DFT results

compound	space group	case	method	result
ordered Ge0.5Si2.5N4	Pm, no. 6	point defect C_N (site 6 of 8), on 1 of 24 sublattice sites	GGA-PBE	net spin moment of the cell 1 μB; largest spin moment on one atom 0.377 μB
ordered Ge1.5Si1.5N4	Cc, no. 9	-	GGA-PBE	bulk modulus 191 GPa
BiSbSTe2	R3m, no. 160	sheet, number of layers: 1	PBE+D3(BJ)	formation energy -0.13 eV/atom
Mo-Al compound MoAl12	Im-3, no. 204	(0 0 1) face, 3.8 Å thin film	GGA-PBEsol	mean distance to the nearest neighbour 2.670 Å; distance between the film's outermost nuclei 2.735 Å; shortest distance between two atoms 2.651 Å